Simulation summary

Calculations on one Kr atom in Si22C22O33H66 supercell representing low-k OSG (SiCOH) with one terminal methyl per Si (at one cell's bottleneck, centred 1.63 Å from the nearest atom of the undisturbed glass, closest contact Kr to H 2.71 Å) with r2SCAN on r2SCAN+rVV10 geometries (remark: not checked against measurements; the glass is a bond-switching model) yield a permeation barrier (highest point on the lowest-barrier path through the glass, relative to the free gas) of 0.40 eV and a migration energy Em (deepest site to the peak of the lowest-barrier path across the glass) of 0.40 eV.
With rev-vdW-DF2, we obtain for atomic I adsorbed on Ni/Si-terminated NiSi(111) precovered with 8.6 CO per nm² (1.16 nm² cell) (remark: the surface itself rearranges; the layer rearranges into a higher form than its reference, and a lower one may exist) a shortest I–Si bond length between adsorbate and surface of 2.52 angstrom.
Calculations on the reactant complex of the gas-phase oxidative addition Rh(MeCp) + PH3 → RhH(MeCp)(PH2) (triplet) with ωB97X-D3(BJ) yield a S_rel (298 K, 1 bar, separated reactants as zero) of -142.3 J/(mol K), a sum of Hirshfeld atomic charges Σq over the fragment from reactant 1 of -0.07 e and a total spin population on the atoms of the first reactant of 1.89.
Calculations on cyclo[CH2CH2CH2CHCH] adsorbed on Al-terminated D023-ZrAl3(110) with r2SCAN+rVV10//rev-vdW-DF2 (remark: the same calculation in rev-vdW-DF2 missed its lab check) yield a surface binding energy of the adsorbate, Eb (negative if bound) of -0.99 eV and a ΔE_form (ref. CH4(g) and H2(g)) of 4.44 eV.
With r2SCAN with a full core hole, we obtain for the O atom (of those within 4 Å) whose 1s level changes most at an O vacancy (charge 0) in a-In–Ga–Zn–O with cation ratio In:Ga:Zn = 1:1:2 (remark: such values missed their lab check; a learned potential made the glass; some sites may ionize in a larger cell; some sites aren't minima in HSE06; some sites include a lasting rearrangement of the glass) a 1σ spread of the O K-edge absorption centroid over 32 sites of 0.24 eV, a centroid of the O K-edge X-ray absorption spectrum from 528 to 548 eV, broadened by 1 eV, aligned to the experimental peak of ZnO and averaged over the 4 O sites coordinated by 2 Ga and 1 Zn of 538.74 eV, a centroid of the O K-edge X-ray absorption spectrum from 528 to 548 eV, broadened by 1 eV, aligned to the experimental peak of ZnO and averaged over the 3 O sites coordinated by 1 Ga and 3 Zn of 538.58 eV, an O K-edge NEXAFS centroid position (528 to 548 eV, broadened by 1 eV, energy axis calibrated on the experimental ZnO peak, mean of the 3 absorbing sites with a first coordination shell of 1 In, 1 Ga and 1 Zn) of 538.58 eV, an O K-edge NEXAFS centroid position (528 to 548 eV, broadened by 1 eV, energy axis calibrated on the experimental ZnO peak, mean of the 7 absorbing sites with a first coordination shell of 1 In, 1 Ga and 2 Zn) of 538.44 eV and a centroid of the O K-edge X-ray absorption spectrum from 528 to 548 eV, broadened by 1 eV, aligned to the experimental peak of ZnO and averaged over the 3 O sites coordinated by 1 In and 3 Zn of 538.69 eV.
With LAK on r2SCAN geometries, we obtain for an H atom (of a hydroxyl; nearest O at 0.982 and 1.82 Å; its O has In at 2.14 Å (which has 6 O), In at 2.24 Å (6 O)) at interstitial H (charge -1; as a hydroxyl; nearest metals In at 2.6 Å, In at 2.6 Å, In at 2.7 Å, In at 2.7 Å and In at 3.1 Å) in amorphous ternary oxide containing indium and gallium in a mole ratio of 3 to 1 (remark: such values missed their lab check, which had only other elements; a learned potential made the glass; metals trap two of the electrons, and in HSE06 such forms are almost never as stable as charge +1; includes a lasting rearrangement of the glass) a ²H C_Q of 0.237 MHz and an electric field gradient asymmetry parameter of 0.07.
Calculations on the reaction cyclo[C(CH3)(CHC(CH3)(O))OSi]* → SiC(CH3)(CHC(CH3)(O))(O)* on Rh(100) with RPBE//rev-vdW-DF2 (remark: not checked against measurements) yield a reaction energy at infinite separation of the adsorbed species of 1.82 eV.
Calculations on adsorbed SiCl3F on Si–Ti-terminated C54-TiSi2(131) (lattice constants ordered a < b < c) with detailed balance with unit sticking on r2SCAN+rVV10//rev-vdW-DF2 (remark: the same calculation in rev-vdW-DF2 missed its lab check on binding energies) yield a common logarithm of the desorption rate coefficient k_des in s⁻¹ at 200 °C of 8.5, a common logarithm of the desorption rate coefficient k_des in s⁻¹ at 300 °C of 9.8 and a common logarithm of the desorption rate coefficient k_des in s⁻¹ at 400 °C of 10.7.
Calculations on an O atom (bonded to 1 In, 2 Ga and 1 Zn at 1.88 to 2.54 Å) in a-In–Ga–Zn–O with cation ratio In:Ga:Zn = 2:3:1 (defect-free, quenched sample 7) with LAK on r2SCAN geometries (remark: such values missed their lab check; a learned potential made the glass) yield a ¹⁷O quadrupole coupling constant (C_Q) of -1.89 MHz.
With LAK on r2SCAN geometries, we obtain for InGaZnO4 (R3m) with Tl on 11.1% of the Zn sites (1.4×10²¹ cm⁻³) (crystal with Ga and Zn in separate layers, periodic array of neutral dopants, at the undoped r2SCAN lattice, no spin-orbit coupling) (remark: not checked against measurements) a calculated forbidden energy gap of the dopant-free host of 1.981 eV.
Calculations on the bound He–vacancy pair, with the vacancy on the Al site, in Ni3Al (#221) (He next to 12 Ni) with r²SCAN (remark: run without spin, though r2SCAN would give the crystal moments) yield a shortest He-Ni interatomic distance of 2.51 angstrom and a distance from He to the nearest ideal Al lattice site (vacant) of 0.00 angstrom.
With HSE06-D3(BJ)//r2SCAN+rVV10, we obtain for the reaction O-AlCl(OH)* + H2O → O-Al(OH)2* + HCl (co-reactant's ligand exchange; following O-H* + AlCl3 → O-AlCl2* + HCl and then O-AlCl2* + H2O → O-AlCl(OH)* + HCl; the grafted Al is bonded to one O and one OH of the surface) on (101)-oriented alpha-cristobalite SiO2 with a silanol number of 4.9 OH/nm2 (all single silanols) (1.63 nm² cell) (remark: r2SCAN+rVV10 missed its lab check on barriers; a higher saddle may lie on the way) an activation energy from the adsorbed state of 0.97 eV, a barrier height measured from the separated reactants of 0.04 eV, a reverse activation barrier from an intermediate of 0.63 eV and an overall barrier for reaction and desorption, taken as the largest uphill energy difference from any earlier to any later state of 1.35 eV.